Computed values

[r2SCAN+rVV10] perovskite LaLuO3(001)/orthorhombic LaYO3(001) junction, coincidence cell 3: work of separation = 2.97 J/m², shortest distance across = 2.17 Å
[r2SCAN+rVV10] bcc Na(100)/orthorhombic Ru2Si(001) junction, coincidence cell 2: work of separation = 1.52 J/m², shortest distance across = 2.85 Å, contact potential = -2.08 eV